compound & space group & method & cell volume per atom [Å^3/atom] \\
\hline
Co2Se & Cmcm & rev-vdW-DF2 & 15.2 \\
ordered Sr0.5Ca0.5Cu2O3 & P2_1/m, no. 11 & GGA-PBEsol & 13.0 \\